DFT results

* zinc-blende BP (F-43m), Mg on B's site, charge -1: DFT (PBEsol) distance from Mg to P (the 4 nearest P) 2.26 Å, stretching force constant between Mg and P (the 4 nearest P) 12.1 eV/Å²